| compound | space group | theory | remark | electron effective mass [m₀] |
|---|---|---|---|---|
| YScO4 | #8 | PBEsol | doubtful: two programs disagree under PBEsol | 1.69 |
| Ga4Al3P3Sb4 | #160 | HISS | - | 0.12 |
| CuGeF6 | #2 | PBEsol | doubtful | 5.44 |
| AlPOTe3 | #1 | PBEsol+D3(BJ) | - | 0.61 |
| CsScTe2 | #166 | mTASK | - | 0.77 |
| Sn2HfSiO8 | Imm2 | PBEsol | - | 0.29 |
| Al2Cu2S2TeSe | Cm | r²SCAN | - | 0.40 |
| Ga2AlSb2As | #44 | r²SCAN | doubtful | 0.21 |